First-principles data

[transition-state theory on HSE06-D3(BJ)//r²SCAN+rVV10] amorphous SiO2 with 4.1 OH per nm², reaction O-[C8H11O2Si]* + HfCl4 → O-HfCl3* + [C8H11O2Si]Cl at a full inhibitor layer of trimethoxy(phenyl)silane (bound by SiPh(OMe)3 + H* → SiC8H11O2* + CH4O; 2.1 per nm²), less one molecule per cell,, 1.45 nm² cell, gas at 10 Pa (remark: not checked against measurements; one patch of a glass that a learned potential made; the reference layer relaxed to a lower form; the slab has a lower form; with estimated vibrations): log10 of the forward rate constant from the adsorbed state (s⁻¹) at 250 °C = -10.9